First-principles data

formula, case, theory, remark, ionization potential (IP) [eV]
ordered GeAs₀.₅P₀.₅, free-standing 2D crystal, HSE06, doubtful, 5.76